[r2SCAN+D3] SrGa2Se4 in Ama2: heat of formation = -1.24 eV per atom
[PBE] Li5FeO4 in Aea2: heat of formation = -1.77 eV per atom
[r2SCAN+D4] H2SiO in P-1, No. 2: heat of formation = -1.09 eV per atom
[r2SCAN] LiTl2AlF6 in Fm-3m, No. 225: heat of formation = -2.97 eV per atom
[PBE] Tl2PbZrS4 in C2/c: heat of formation = -0.90 eV per atom
[r2SCAN] SrMo6Se2S6 in R-3, No. 148: heat of formation = -0.97 eV per atom
[r2SCAN+rVV10] Rb2ZrO3 in Cmcm: heat of formation = -2.71 eV per atom
[r2SCAN] ZnMn2Te4 in I-4, No. 82: heat of formation = -0.35 eV per atom
[optB86b-vdW] Hg2PdI6 in P-1, No. 2: heat of formation = -0.20 eV per atom
[r2SCAN] UB2 in P6/mmm: heat of formation = -0.60 eV per atom; vs measured: formation enthalpy -164.43 kJ/mol (298 K)
[r2SCAN] Rh2HfIn in Fm-3m: heat of formation = -0.85 eV per atom
[r2SCAN] Li7SbSi2O10 in C2/m: heat of formation = -2.37 eV per atom
[HSE06] Ba7Gd2O10 in R-3m, No. 166: heat of formation = -2.79 eV per atom
[r2SCAN+rVV10] NaTl2BiF6 in C2/m: heat of formation = -2.40 eV per atom
[r2SCAN+U] AgVSiO5 in Imm2: heat of formation = -2.17 eV per atom
[r2SCAN+rVV10] YGeI in P-3m1: heat of formation = -1.12 eV per atom